Crystal & Space group & Theory & Result \\
\hline
ZnBaAs$_{2}$ & I4/mmm & r2SCAN+rVV10 & imaginary part of the interband dielectric function at 3 eV 6.8; imaginary part of the interband dielectric function at 5 eV 12 \\
AlPt$_{4}$Sc$_{2}$Ge & Amm2 & r2SCAN & imaginary part of the interband dielectric function at 3 eV 14; imaginary part of the interband dielectric function at 5 eV 10 \\
Ta3Mo2Pd & P4/mmm & r2SCAN & imaginary part of the interband dielectric function at 0.5 eV 79; imaginary part of the interband dielectric function at 0.75 eV 40; imaginary part of the interband dielectric function at 1 eV 36; imaginary part of the interband dielectric function at 1.25 eV 36; imaginary part of the interband dielectric function at 1.5 eV 36; imaginary part of the interband dielectric function at 2 eV 37 \\
SnZnIr$_{2}$ & I4/mmm & r2SCAN & imaginary part of the interband dielectric function at 0.5 eV 22; imaginary part of the interband dielectric function at 0.75 eV 19; imaginary part of the interband dielectric function at 1 eV 13; imaginary part of the interband dielectric function at 1.25 eV 10; imaginary part of the interband dielectric function at 1.5 eV 10; imaginary part of the interband dielectric function at 2 eV 12 \\
Al$_{3}$Ir$_{2}$La & P6/mmm & r2SCAN & imaginary part of the interband dielectric function at 0.5 eV 59; imaginary part of the interband dielectric function at 0.75 eV 54; imaginary part of the interband dielectric function at 1 eV 30; imaginary part of the interband dielectric function at 1.25 eV 20; imaginary part of the interband dielectric function at 1.5 eV 13; imaginary part of the interband dielectric function at 2 eV 11 \\
AlZn$_{2}$Ti$_{9}$ & P4/mmm & r2SCAN & imaginary part of the interband dielectric function at 3 eV 17; imaginary part of the interband dielectric function at 5 eV 7.4 \\
Ir$_{6}$CaSi$_{4}$ & P$\bar{6}$m2 & r2SCAN & imaginary part of the interband dielectric function at 0.5 eV 37; imaginary part of the interband dielectric function at 0.75 eV 30; imaginary part of the interband dielectric function at 1 eV 21; imaginary part of the interband dielectric function at 1.25 eV 24; imaginary part of the interband dielectric function at 1.5 eV 26; imaginary part of the interband dielectric function at 2 eV 23 \\
AgZr$_{3}$O & Cmcm & r2SCAN & imaginary part of the interband dielectric function at 0.5 eV 46; imaginary part of the interband dielectric function at 0.75 eV 26; imaginary part of the interband dielectric function at 1 eV 25; imaginary part of the interband dielectric function at 1.25 eV 29; imaginary part of the interband dielectric function at 1.5 eV 30; imaginary part of the interband dielectric function at 2 eV 26 \\
Sn$_{5}$BiSe$_{6}$ & C2/m & r2SCAN+rVV10 & imaginary part of the interband dielectric function at 0.5 eV 29; imaginary part of the interband dielectric function at 0.75 eV 24; imaginary part of the interband dielectric function at 1 eV 24; imaginary part of the interband dielectric function at 1.25 eV 23; imaginary part of the interband dielectric function at 1.5 eV 27; imaginary part of the interband dielectric function at 2 eV 43 \\
Y2Cu7Al & P-4m2 & r2SCAN & imaginary part of the interband dielectric function at 3 eV 7.5; imaginary part of the interband dielectric function at 5 eV 6.3 \\
NiTi$_{4}$C$_{2}$ & Cmcm & r2SCAN & imaginary part of the interband dielectric function at 3 eV 15; imaginary part of the interband dielectric function at 5 eV 9.3 \\
GaGeTe$_{3}$ & Cmc2$_{1}$ & r2SCAN+rVV10 & imaginary part of the interband dielectric function at 3 eV 19; imaginary part of the interband dielectric function at 5 eV 8.6 \\